Calculations on RbLaSe2 [R-3m] with r2SCAN yield a ρ of 4.62 g cm⁻³, an E_compound − E_competing phases of -154 meV per atom and a cohesive energy of 4.53 eV/atom.

With r2SCAN solubility by mass action in a pair-diffusion simulation, we obtain for a layer of silicon 42 nm thick, doped with 4×10²⁰ cm⁻³ arsenic on a substrate with 1×10¹⁸ cm⁻³ boron and held at 1250 °C for 0.0014 s with the interstitial concentration scaled by a factor of 4 an electrically active surface concentration of 22.9 10¹⁹ cm⁻³.

With HSE06, we obtain for CaCd2TeO6 [Pc] a calculated direct band gap of 3.00 eV.

Calculations on sodium orthotitanate [P-1] with HSE06 yield a calculated band gap of 4.95 eV.